crystal, system, functional, remark, result
hydroxylated (0001) surface of α-Al2O3 at a bridging OH coverage of 15.3 nm⁻², "gain peak (mostly the symmetric C-H stretch of CH3 bonded to Si) in the infrared difference spectrum (after less before, reacting groups only, field normal to the surface, 20 cm-1 line width) of the step O-H* + SiMe3(NMe2) → O-SiMe3* + HNMe2, computational cell 1.4 nm² in area", r²SCAN+rVV10, not checked against measurements; the product may have lower forms, "IR intensity gain per cell, expressed as a single line of equal peak height 11 km/mol"
gas-phase ion-pair dissociation e⁻ + AlClBr → AlBr⁺ + Cl⁻ + e⁻, -, r²SCAN-D4//ωB97X-D3(BJ), not checked against measurements, thermochemical threshold E_th(0 K) 8.58 eV